crystal, space group, theory, "resistivity at 300 K of a square wire 8 nm wide in r2SCAN, with any correction for spin-orbit coupling [μΩ cm]", "Drude lifetime of the electrons at 300 K in r2SCAN, with any correction for spin-orbit coupling [fs]", "phonon-limited resistivity at 77 K by Ziman's formula in r2SCAN, with any correction for spin-orbit coupling [μΩ cm]", "plasma energy in r2SCAN, with any correction for spin-orbit coupling [eV]", "rise of the phonon-limited resistivity with temperature at 300 K in r2SCAN, with any correction for spin-orbit coupling [% per K]", ratio of the highest to the lowest resistivity by direction
Sc5S7, C2/m, r2SCAN meta-GGA, 57.7, 14.2, 8.28, 2.05, 0.395, 10.36